First-principles data

With PET-OMAD-S (machine-learned potential), we obtain for NbTaAl2 (space group Cmmm) a formation energy per atom of -0.25 eV/atom.